First-principles data

Task: estimate the GGA-PBEsol result for Y4PdZn2Al in R-3m.
Answer: formation energy -0.51 eV/atom

Q: What does GGA-PBEsol give for KBaOH in P4/nmm?
A: The formation energy is -1.16 eV/atom.

Task: estimate the HSE result for MgAlB4 in Immm (remark: doubtful: it includes the strain energy of another functional's geometry).
Answer: formation energy -0.13 eV/atom

Task: estimate the GGA-PBEsol result for ordered CuInS0.5Te1.5 in C2.
Answer: formation energy -0.28 eV/atom

Q: What does SG4 give for Au2TlBiCl6 in R-3 (remark: doubtful: it includes the strain energy of another functional's geometry)?
A: The formation energy is -0.49 eV/atom.

Task: estimate the LDA result for GaB2As3 in P3m1 (remark: doubtful: it includes the strain energy of another functional's geometry).
Answer: formation energy 0.08 eV/atom

Q: What does LAK give for RbCdIrCl6 in P312 (remark: doubtful: it includes the strain energy of another functional's geometry)?
A: The formation energy is -1.39 eV/atom.

Q: What does MACE-MPA-0 (machine-learned potential) give for Zr4CdAg in P4/mmm?
A: The formation energy is -0.12 eV/atom.

Q: What does LDA give for Hf5ZrC in Cm (remark: doubtful: it includes the strain energy of another functional's geometry)?
A: The formation energy is -0.21 eV/atom.

Task: estimate the PET-MAD-S 1.6 (machine-learned potential) result for Ta2ZrSi2C5 in P3m1.
Answer: formation energy -0.16 eV/atom

Q: What does r²SCAN give for TiAgCuSn in F-43m?
A: The formation energy is 0.08 eV/atom.

Q: What does rev-vdW-DF2 give for ordered MoGe0.5Sn0.5 in R-3m?
A: The formation energy is 0.85 eV/atom.

Q: What does optB88-vdW give for Hf3NbCN2 in I4mm (remark: doubtful: it includes the strain energy of another functional's geometry)?
A: The formation energy is -1.40 eV/atom.

Q: What does LDA give for SnGe4Pb in P3m1 (remark: doubtful: it includes the strain energy of another functional's geometry)?
A: The formation energy is 0.14 eV/atom.

Task: estimate the PET-OMat-S (machine-learned potential) result for Fe3PtNi2 in P3m1.
Answer: formation energy 0.01 eV/atom

Task: estimate the MACE-MPA-0 (machine-learned potential) result for Li3Lu2ScSe6 in P-31m.
Answer: formation energy -1.64 eV/atom

Q: What does r²SCAN give for MgZnSe2 in I-42d?
A: The formation energy is -1.15 eV/atom.

Task: estimate the HSE result for Ag2MgGeS2Se2 in Fmm2.
Answer: formation energy -0.58 eV/atom

Task: estimate the MS0 result for Pb3SrO4 in Cmmm.
Answer: formation energy -1.42 eV/atom

Q: What does RPA@r2SCAN give for TiPtGe in P-6m2?
A: The formation energy is -0.78 eV/atom.

Task: estimate the WC result for SrRhSi6 in P4/mmm.
Answer: formation energy -0.34 eV/atom

Q: What does r2SCAN+SOC give for Nb3C2 in P4/mbm?
A: The formation energy is -0.29 eV/atom.

Task: estimate the r²SCAN result for CaSrMgMoO6 in F-43m.
Answer: formation energy -2.84 eV/atom

Task: estimate the r²SCAN result for SrCuSn in P4/nmm.
Answer: formation energy -0.45 eV/atom

Task: estimate the BEEF-vdW result for Ca3Y2LuRh6 in Cmmm.
Answer: formation energy -0.68 eV/atom

Q: What does MACE-MPA-0 (machine-learned potential) give for ordered Cd0.75Zn0.25S in Pmm2?
A: The formation energy is -0.68 eV/atom.

Task: estimate the AM05 result for Zr5TaIr2 in P-4m2 (remark: doubtful: it includes the strain energy of another functional's geometry).
Answer: formation energy -0.42 eV/atom

Q: What does GGA-PBEsol give for Ti3Ni2Ga in P4/mmm?
A: The formation energy is -0.42 eV/atom.

Q: What does PET-MAD-S 1.6 (machine-learned potential) give for VTa2Mo in P4/mmm?
A: The formation energy is -0.13 eV/atom.

Task: estimate the optB88-vdW result for CsH2I in Pmmn.
Answer: formation energy -0.94 eV/atom

Task: estimate the LDA result for Zr2Zn3Ga in Pmm2.
Answer: formation energy -0.46 eV/atom

Task: estimate the LDA result for TaNb5S6 in P-31m.
Answer: formation energy -1.22 eV/atom